## IGZO (ZnInGaO4) (R3m), Hf_Zn center, ordered host, 1×10²⁰ defects per cm³ in charge state +2, at 300 K, within the RTA, excluding free-carrier scattering
r²SCAN + T-matrix and Boltzmann transport results
remark: this method missed its lab check on dopants that give free carriers; the defect's scattering is probably a little low; the real, disordered material conducts heat much less well
phonon mean-free-path threshold below which 50% of heat conduction occurs: 210 nm